- sulvanite Cu3NbS4 in P-43m, temperature: 300, carriers: holes, doping: 19: AMSET in r2SCAN with spin-orbit coupling hole mobility at 300 K (AMSET) 220 cm² V⁻¹ s⁻¹, AMSET-predicted Seebeck coefficient α at n_h = 10¹⁹ cm⁻³ and T = 300 K 372 μV K⁻¹, maximum p-type power factor at 300 K from AMSET 22.0 μW/(cm K²)
- (010) In5As3S3 surface in Pmm2: r2SCAN meta-GGA surface energy per unit area 0.55 J/m²
- SrCu3Si2 in C2/m: anisotropic Eliashberg theory in r2SCAN r2SCAN superconducting critical temperature from the anisotropic Eliashberg equations with any spin–orbit coupling (SOC) correction applied 0.9 K
- Zr2Mn3Ni in P63/mmc: r2SCAN meta-GGA formation energy -0.24 eV per atom
- Ca2(O2)3 in C2/m: r2SCAN+U+rVV10 magnetization M 0.00 μ_B/atom
- BaAs2 in Pc: r2SCAN meta-GGA crystal density 5.27 g/cm3, energy relative to competing phases -1 meV per atom, E_coh 3.57 eV per atom
- Zn2OS in I-42d: perturbation theory (r2SCAN) electronic dielectric constant supplied to AMSET 5.2
- sinhalite (MgAlO(BO3)): HSE06 hybrid DFT lattice thermal conductivity (LTC) along the highest-LTC direction, HSE06-BTE, 300 K 14.48 W/(m K)
- Ga8Te in I4/mmm: r2SCAN meta-GGA intermediate-to-maximum principal plasma frequency ratio 0.84, planar-surface α_s 10 %, daylight transmittance at a film thickness of 200 nm 0.00 %, negative of the ratio of the real to the imaginary part of the permittivity at 555 nm 2.69, R at 555 nm 90 %, reflectance difference between polarizations at 555 nm 6 points
- (331) α-Sr surface: r2SCAN meta-GGA workfunction 2.59 eV; vs experimental value: Sr (Fm-3m): work function = 2.76 eV
- Ta4Al5 in I4/mmm: Eliashberg theory (on r2SCAN's linear response, with PBEsol's spin-orbit correction) γ (r2SCAN, with SOC correction if any) 10.32 mJ/(mol K²), r2SCAN superconducting critical temperature from the anisotropic Eliashberg equations with any spin–orbit coupling (SOC) correction applied 0.0 K, λ_e-ph 0.33, r2SCAN-based isotropic Migdal–Eliashberg critical temperature corrected for spin-orbit interaction where applicable 0.0 K, λ_ep⟨(ħω)²⟩ in r²SCAN, including any correction for spin–orbit coupling 181 meV², logarithmic average phonon frequency ω_log 18.2 meV
- Na3Pd4Ge4 in I-43m: r2SCAN meta-GGA volume 20.2 Å^3/atom
- AgZn2GaSe2S2 in Cm: AMSET without the carriers' screening of phonons (r2SCAN's bands fitted to HSE06's, with spin-orbit coupling) fraction of electron scattering due to polar phonons in the pure crystal at 600 K 96 %, n-type power factor anisotropy at 600 K (AMSET, best-axis peak over worst-axis value at the same doping) 1.9, peak n-type thermoelectric power factor S²σ at 600 K along the most favorable axis, from AMSET 5.5 μW/(cm K²), AMSET n-type conductivity at 600 K for n = 10¹⁹ cm⁻³ 86 S/cm, electron mobility at n = 10¹⁹ cm⁻³ and 600 K (AMSET) 54 cm² V⁻¹ s⁻¹
- Mn2CoB2 in P4/mbm: r2SCAN meta-GGA bulk modulus K 221 GPa
- Mn4Fe3Al in Immm: r2SCAN+DMFT at 600 K with a fixed double counting, paramagnetic, with an assumed rate for phonons ρ_DMFT(600 K) 112 μΩ-cm, DMFT Seebeck coefficient at 600 K -1.6 μV K⁻¹
- Fe5Pt4 in I4/mmm: r2SCAN+DMFT at 600 K with a fixed double counting relative change in resistivity for a tenfold reduction in the assumed scattering rate 5 %, thermoelectric power factor S²σ of the paramagnetic phase at 600 K from DMFT 0.3 μW/(cm K²), κ_e(600 K) from paramagnetic DMFT 18.5 W/(m K)
- Sr2Pd in Pnma: r2SCAN+rVV10 formation energy -0.39 eV per atom
- Sc3HfO4 in Cmmm: r2SCAN meta-GGA root-mean-square Fermi speed ⟨v_F²⟩^(1/2) 6.13 10⁵ m/s, plasma energy along the a direction 5.13 eV, b-axis plasma frequency 5.92 eV, ω_p (E ∥ c) 6.27 eV
- TmCo4B in P6/mmm: r2SCAN meta-GGA formation energy -0.26 eV per atom
- AlSiO3 in P-31m: HSE06 hybrid DFT magnetization M 0.00 μ_B/atom
- ZrSnO4 in Cmmm: AMSET without the carriers' screening of phonons (r2SCAN's bands fitted to HSE06's, with spin-orbit coupling) AMSET-predicted Seebeck coefficient α at n_h = 10¹⁹ cm⁻³ and T = 900 K 481 μV K⁻¹, 1/τ_POP (holes, pure crystal, 900 K) 813.5 per ps, fraction of hole scattering due to polar phonons in the pure crystal at 900 K 99 %
- TlPd2S3 in P-3m1: r2SCAN meta-GGA bulk modulus K 34 GPa
- Mg2ZnBN3 in P63/mmc: HSE06 hybrid DFT formation energy -0.74 eV per atom
- BiIn4Se3 in I4/mmm: Eliashberg theory (on r2SCAN's linear response, with PBEsol's spin-orbit correction) intrinsic coherence length ξ_0 (r²SCAN, SOC-corrected where applicable) 101 nm, λ_ep⟨(ħω)²⟩ in r²SCAN, including any correction for spin–orbit coupling 91 meV², r2SCAN logarithmically averaged phonon energy ħω_log, with the spin-orbit coupling correction if any 8.4 meV
- CuFeV4O12 in C2: r2SCAN+U shear modulus of elasticity 30 GPa, tensile modulus 79 GPa
- BaMnTe2 in Pnma: r2SCAN meta-GGA absorption length at 30.4 nm (TDDFT) 68.1 nm, absorption length at 58.4 nm (TDDFT) 15.0 nm, TD-DFT reflectivity R at λ = 30.4 nm 0.11 %, TD-DFT reflectivity R at λ = 58.4 nm 4.7 %
- Ca3GaAs3 in Pnma: HSE06 hybrid DFT calculated E_g^dir 1.03 eV
- Ce5Zr3O16 in C222: r2SCAN meta-GGA shear modulus of elasticity 52 GPa, tensile modulus 140 GPa
- Na2TeO3 in P21/c: HSE06 hybrid DFT calculated energy gap 4.54 eV
- LiBaSb in P63/mmc: r2SCAN+rVV10 bulk modulus K 34 GPa
- AcOBr in P4/nmm: G₀W₀@r2SCAN (with r2SCAN's spin-orbit coupling added) calculated E_g,dir − E_g (G0W0+SOC) 0.00 eV
- AgMgGaSe3 in I-42d: r2SCAN+rVV10 volume 24.9 Å^3/atom